First-principles data

A freestanding sheet of In4TeSeS2 was studied in DFT-PBEsol (remark: doubtful), where its CBM depth below vacuum equals 4.2 eV.